Computed values

zircon-type HfSiO4, F dopant on an O site (FO), charge 0, spin 1/2, about Cs symmetry, nucleus: O with 1 Si at 1.64 Å and 2 Hf at 2.10 to 2.29 Å, 2.85 Å from the atom with the most spin, mean of 2 alike by r2SCAN on HSE06 geometries (remark: this charge is never the stable one; the sign means little, as η is near 1) => quadrupolar coupling constant χ of oxygen-17 -2.57 MHz